Formula & Space group & Method & Real part ε$_1$ of the complex permittivity for 633 nm light & Imaginary part of the dielectric function at 633 nm \\
\hline
Cu$_2$ScLa & R-3m, #166 & DFT-r2SCAN & -5.9 & 19 \\
MnMoWNb & F-43m, #216 & DFT-r2SCAN & -0.50 & 36 \\
NbZr & P4/nmm, #129 & DFT-r2SCAN & -8.6 & 19 \\
TiZr$_2$ & Cmcm, #63 & DFT-r2SCAN & -1.5 & 29 \\
GaPd$_6$Fe & P4/mmm, #123 & DFT-r2SCAN & -9.5 & 30 \\
NdCoGe3 & I4mm & DFT-r2SCAN & 2.8 & 28 \\
Ni$_5$YSb$_3$ & Cmcm, #63 & DFT-r2SCAN & -0.65 & 17 \\
Rh$_2$CuO$_4$ & Fd-3m, #227 & r2SCAN+U & 8.0 & 3.9 \\
Zn$_2$Zr$_6$Hf & P-1, #2 & DFT-r2SCAN & -5.7 & 22 \\
Cu$_2$NbTiSi$_4$ & P4mm, #99 & DFT-r2SCAN & 4.6 & 29 \\
GaAg$_2$SrGe & Imm2, #44 & DFT-r2SCAN & 7.0 & 21 \\
SrSc2S3 & P-3m1 & DFT-r2SCAN & -4.0 & 2.3 \\
BiGa$_5$Mg$_6$ & Cmmm, #65 & DFT-r2SCAN & -15 & 19 \\
Pt$_2$RhSc$_8$ & C2/m, #12 & DFT-r2SCAN & 0.20 & 17 \\
IrRuVMg & F-43m, #216 & DFT-r2SCAN & 16 & 53 \\
Bi$_2$Pd$_2$Ba & P4/nmm, #129 & r2SCAN+rVV10 & -5.0 & 7.3 \\
Au$_2$CuMn & I4/mmm, #139 & DFT-r2SCAN & -7.1 & 17 \\
InRh$_3$C & Pm-3m, #221 & DFT-r2SCAN & -1.7 & 25 \\
Al$_3$IrNb$_{12}$ & Pmmm, #47 & DFT-r2SCAN & -6.5 & 33 \\
ZnSc5Se4 & I4/m & DFT-r2SCAN & -1.5 & 11 \\
Zn$_3$Ti$_2$Hf & P-3m1, #164 & DFT-r2SCAN & -0.23 & 23 \\
Y3PdAg2 & P4/mmm & DFT-r2SCAN & -3.5 & 6.0 \\
NbSb2 & C2/m & DFT-r2SCAN & 17 & 20 \\
PdCu6Zn & P-6m2 & DFT-r2SCAN & -14 & 15 \\